DFT results

compound  case  functional  remark  distance from Si to its nearest bonded O neighbour [Å]  largest bonded Si–O distance [Å]
dried non-crystalline SiO$_{2}$ with strained, surface-exposed Si and free OH at an areal density of 1.4 nm⁻²  surface Si atom (bonded to 4 O; 1.1 Å below the surface's top heavy atom; one of 8 alike)  r2SCAN+rVV10  one small patch, and a learned potential made the glass; the surface is metastable, as it has a lower form  1.63  1.68